Computed values

According to DFT (PBEsol), LiGaGeSe4 (I-4) has a bulk modulus B of 28 GPa.

At the PET-MAD-S 1.6 (machine-learned potential) level, Sr₄Au₄AsPBi₂ (P3m1, #156) shows a bulk modulus B of 50 GPa.

According to PET-MAD-S 1.6 (machine-learned potential), CaLaInSn (Amm2, #38) has a bulk modulus B of 46 GPa.

According to PET-OMat-S (machine-learned potential), HfTiLiCuSn4 (Pmm2) has a bulk modulus B of 81 GPa.